* Ti at the Σ9 (114)[1-10] symmetric tilt boundary in body-centred cubic Mo, Mo-site substitution, solute areal density 1.19 nm⁻²: r2SCAN shortest Ti-Mo distance 2.70 Å, Bader charge of the Ti solute 1.31 e, expansion normal to the boundary, relative to the clean one 0.01 Å